Compound & Space group & Method & Result \\
\hline
UAgBa₂S₅ & Cmc2₁ & r2SCAN+rVV10 shifted to the HSE06 gap & refractive index at 589 nm (along a) 2.83; refractive index at 589 nm (along b) 2.94; refractive index at 589 nm (along c) 2.56 \\
C₇H₁₀N₂O₅ & P2₁ & r2SCAN+rVV10 shifted to the HSE06 gap & refractive index at 589 nm (nearly perpendicular to the bc plane) 1.57; refractive index at 589 nm (at 5° from c) 1.75; refractive index at 589 nm (along b) 1.78 \\
NaTbSiS4 & P21/m & r2SCAN shifted to the HSE06 gap & refractive index at 589 nm (nearly perpendicular to the ab plane) 2.25; refractive index at 589 nm (along b) 2.28; refractive index at 589 nm (at 10° from a) 2.34 \\
orthorhombic Ag₈SiS₆ & - & r2SCAN shifted to the HSE06 gap & refractive index at 589 nm (along a) 3.02; refractive index at 589 nm (along b) 3.02; refractive index at 589 nm (along c) 2.98 \\
Pu₂PaRb₂S₆ & C2/m & r2SCAN+rVV10 shifted to the HSE06 gap & refractive index at 589 nm (along a) 3.09; refractive index at 589 nm (perpendicular to the ab plane) 2.03; refractive index at 589 nm (along b) 2.44 \\
Cu₃O₆As & Cmc2₁ & r2SCAN shifted to the HSE06 gap & refractive index at 589 nm (along a) 2.67; refractive index at 589 nm (along b) 2.20; refractive index at 589 nm (along c) 2.60 \\
Mg3Sb2 & C2/m & r2SCAN+rVV10 shifted to the HSE06 gap & refractive index at 589 nm (at 29° from a) 4.07; refractive index at 589 nm (along b) 4.10; refractive index at 589 nm (at 18° from c) 4.58 \\
Rb2LiFeH6 & P-3m1 & r2SCAN shifted to the HSE06 gap & refractive index at 589 nm (across c) 1.68; refractive index at 589 nm (along c) 1.72 \\
ScYSe₃ & Imm2 & r2SCAN+rVV10 shifted to the HSE06 gap & refractive index at 589 nm (along a) 3.13; refractive index at 589 nm (along b) 2.98; refractive index at 589 nm (along c) 2.98 \\
BaY2O4 & Cmcm & r2SCAN shifted to the HSE06 gap & refractive index at 589 nm (along a) 1.99; refractive index at 589 nm (along b) 1.98; refractive index at 589 nm (along c) 1.94 \\
Np₂NaCs₃Te₆ & C2/m & r2SCAN+rVV10 shifted to the HSE06 gap & refractive index at 589 nm (at 25° from c) 2.57; refractive index at 589 nm (at 15° from b) 3.03; refractive index at 589 nm (at 12° from a) 3.13 \\
ZnScInTe3 & Cmcm & r2SCAN+rVV10 shifted to the HSE06 gap & refractive index at 589 nm (along a) 4.38; refractive index at 589 nm (along b) 4.14; refractive index at 589 nm (along c) 4.43 \\